DFT results

wurtzite AlN, osmium substituting for aluminum, charge +3, spin 1, about C3v symmetry, nucleus: Al with 4 N at 1.85 to 2.00 Å, 3.21 Å from the atom with the most spin, mean of 6 alike | HSE06 (remark: the isotropic part lacks core polarization) | ²⁷Al isotropic hyperfine coupling constant: 5.90 MHz | ²⁷Al dipolar hyperfine coupling b (A_∥ = a_iso + 2b): 1.38 MHz